Compound	Symmetry	Case	Theory	Volume [Å³ per atom]
CaLiBi	P63/mmc, hexagonal	-	rMS-RPBEl	27.0
Ti2Ru2CoCuAl2	P-4m2	P-4m2 order with 100% unlike pairs	r2SCAN meta-GGA	13.3